Simulation summary

SrAu2Zn2 (100) surface (I4/mmm, no. 139), 6.3-Å-thick slab by DFT (r2SCAN) (remark: doubtful) -> N(E) within ~0.2 eV of E_F 0.376 states/eV per atom
Li2TlCl3 (010) surface (Immm, no. 71), 5.1-Å-thick slab by DFT (PBEsol) -> surface energy per unit area 0.11 J/m2
Ba2Sr2O3 (Cmm2, no. 35) by N12 -> V/N 28.4 Å³ per atom
alpha-GeSe (Pnma), Pt substituting for Ge, 25% Pt by DFT (r2SCAN) -> computed E_LUMO − E_HOMO 0.000 eV